Simulation summary

asymmetric Σ27 35.4° (1 4̄ 1)/(1̄1 4̄ 5) GB in CsCl-type RuAl with Al on Ru sites, 7.06 antisites per square nanometer, most stable of the structures examined by LAK + Landauer transport (remark: the same calculation in r2SCAN missed its lab check on pure metals' clean boundaries; includes any change in the boundary's own structure; a lower structure may exist; may depend on the cell's size) -> specific resistance added to the clean boundary's 1.26 fΩ m²
low-density non-crystalline InGaZnO₄ (mass density 4.75 g/cm³), In atom (neighbours O at 2.10, 2.14, 2.27 and 2.44 Å; H at 1.78 Å; nearest metal Ga at 3.27 Å; 1.78 Å from the defect) at an O vacancy holding one H (charge -1; as H on metal; the missing O was bonded to 3 In; nearest metals In at 2.0 Å, In at 2.6 Å, In at 2.9 Å, Zn at 3.1 Å and In at 3.6 Å) by r²SCAN (remark: such values missed their lab check, which had only other elements; a learned potential made the glass; metals trap two of the electrons, and in HSE06 such forms are almost never as stable as charge +1; the sign means little, as η is near 1) -> quadrupole coupling C_Q of ¹¹⁵In 321 MHz, field-gradient asymmetry η 0.99
protolytic ligand substitution of TiBr₄(g) with (CH₃)₂NNH₂(g) that produces Ti(CH₃N(CH₃)NH)Br₃(g) and releases HBr(g) by r²SCAN-D4//ωB97X-D3(BJ) (remark: the same calculation in ωB97M-V missed its lab check on activation energies; the saddle lies below the separated products) -> activation enthalpy at 298 K (from separated reactants, singlet path) -4.1 kJ/mol
bare (111) facet of bixbyite-structured In₂O₃, reaction InCl3(en)* + 3 H* (on O) → In vacancy holding 3 H + InCl3(en)(g) (en = ethylenediamine) at a top In atom (originally bonded to 5 O), A = 1.78 nm² per surface cell by RPBE//r²SCAN+rVV10 (remark: not checked against measurements; a state may be metastable; the last uptake includes an O atom's return to its site) -> desorption energy of the etch product 1.41 eV